According to PBEsol, WReO$_{6}$ (P4/mmm) (remark: doubtful) has a shortest O nearest-neighbour distance of 1.879 angstrom.
At the PBE0@PBE level, NaYS2 (R-3m) shows a theoretical min. direct gap of 5.002 eV.
According to WC, Mg3CdO4 (Pm-3m) (+2% biaxial strain in the (110) plane, other dimensions held) has an energy difference ΔE with respect to the unstrained lattice of 9.379 meV/atom and an average of the two in-plane principal stresses (tension taken as positive) of 6.615 GPa.
At the r2SCAN level, La3LuO6 (Pm) shows a theoretical band gap of 4.19 eV.
According to MACE-MPA-0 (machine-learned potential), Ni2Cu3 (C2/m) (-1% uniaxial strain along [100]) has an energy difference ΔE with respect to the unstrained lattice of 0.822 meV/atom and a uniaxial normal stress (compression negative) of -2.303 GPa.
At the PET-OMAD-S (machine-learned potential) level, NbMo$_{2}$ (P$\bar{3}$m1) (+3.6% biaxial strain in the (0001) plane, other dimensions held) shows a lowest zone-centre optic mode frequency (negative when imaginary) of 169.1 cm⁻¹.
At the r2SCAN level, Nb$_{2}$WO$_{6}$ (P4$_{2}$/mnm) shows a density of 7.437 g/cm3, an average distance from each atom to its closest neighbor of 2.004 angstrom, an a of 4.939 angstrom, a c-axis lattice parameter of 8.525 angstrom and a mean distance d$_{avg}$ of the 6 nearest atoms from the W site of 2.027 angstrom.
At the PBE level, TaWC$_{2}$ (R$\bar{3}$m) (+1.6% uniaxial strain along [1-100], other dimensions held) shows a DOS near E$_{F}$ (about ±0.2 eV) of 0.377 states/eV per atom, a mean Fermi velocity ⟨v$_{F}$⟩ of 7.326 10⁵ m/s, an energy difference ΔE with respect to the unstrained lattice of 5.175 meV/atom and a uniaxial normal stress (compression negative) of 9.251 GPa.
According to optB88-vdW, BaB2ZrO6 (R-3) (+1% biaxial strain in the (0001) plane) has an electron band mass of 1.17 m_e.
According to MACE-MPA-0 (machine-learned potential), Ti$_{2}$SnO$_{6}$ (C222) has a lowest zone-centre optic mode frequency (negative when imaginary) of -58.24 cm⁻¹.
At the PBE0 level, In$_{2}$AlP$_{2}$As (Cm) (+2% uniaxial strain along [010]) shows a theoretical min. direct gap of 2.445 eV.
At the revTPSS level, cubic PbZrO$_{3}$ (started as Pmmm) shows a ΔH$_{f}$ of -2.46 eV per atom.
At the LDA level, AlB$_{3}$As$_{4}$ (P$\bar{4}$3m) shows a volume of 15.6 Å3/atom.
At the r2SCAN level, Lu$_{2}$O$_{3}$ (R3m) shows a density of 9.325 g/cm3, an average distance from each atom to its closest neighbor of 2.158 angstrom, an a of 3.591 angstrom, a c-axis lattice parameter of 19.04 angstrom and a mean distance between the Lu site and its first-shell neighbors of 2.222 angstrom. Experimentally, Lu2O3 (cubic, Ia-3) has a density of 9.41 g/cm³ (298 K).
At the revTPSS level, ordered Ta$_{0.5}$Nb$_{0.5}$N (C2) (-3.6% uniaxial strain along [100]) (remark: doubtful) shows an electron band mass of 0.47 m_e.
At the PBEsol level, CoRh (P4/mmm) (at 3 GPa) shows a magnetic moment of 0.91 Bohr magnetons per atom.